DFT results

According to HSE12s, the (010) Ag4Au3 surface (Immm) (8.2 Å film) has a vacuum work function of 4.30 eV.